Task: estimate the r²SCAN with HSE06 band edges result for H at an interstitial site in palladium(II) selenide (PdSe) (space group P42/mbc, #135) (in the growth that favours it most).
Answer: formation energy with the Fermi level at midgap 0.46 eV

Task: estimate the r²SCAN+rVV10 with HSE06 band edges result for Li at an interstitial site in Au2Se3O10 (space group Cmc21, #36) (in equilibrium with the phases into which the crystal would decompose) (remark: further charges may be stable).
Answer: formation energy with the Fermi level at midgap 0.09 eV

Q: What does HSE give for the ordered Mg0.25Cd0.25Zn0.5O(1 1 0) surface (space group I-42m, #121) (O termination above 2 Zn, from the bulk band edges)?
A: The electron affinity (EA) is 4.73 eV.

Q: What does r²SCAN give for the (010) surface of FeIr2 (space group Cmcm) (ending in Fe over Ir and, on the other side, ending in Ir over Ir)?
A: The γ_avg is 2.15 J m-2 and the average tensile surface stress (τ_11 + τ_22)/2 is 2.0 N/m.

Task: estimate the r²SCAN with HSE06 band edges result for interstitial Cd in Na6CdCl8 (space group Fm-3m) (in the growth that favours it most) (remark: further charges may be stable).
Answer: formation energy with the Fermi level at midgap 0.26 eV

Q: What does r²SCAN give for the In2Ba(1 0 1) surface (space group Imma, #74) (Ba termination above 2 In)?
A: The work function Φ is 2.24 eV.

Q: What does r²SCAN with HSE06 band edges give for substitutional N on the O site in CaTe2O5 (space group P21/c, #14) (site 4e at 0.2 0.52 0.85, in the growth that favours it most)?
A: The defect formation energy at the valence band maximum (q = +3) is 1.15 eV, the defect formation energy at the valence band maximum (q = +2) is 1.52 eV, the defect formation energy at the valence band maximum (q = +1) is 2.65 eV, the defect formation energy at the valence band maximum (q = 0) is 3.99 eV and the defect formation energy at the valence band maximum (q = -1) is 5.52 eV.

Task: estimate the r²SCAN+rVV10 with HSE06 band edges result for a Te-on-Ge antisite in ordered Sn0.5Ge0.5Te (space group R3m, #160) (in the growth that favours it most) (remark: further charges may be stable).
Answer: formation energy with the Fermi level at midgap 0.83 eV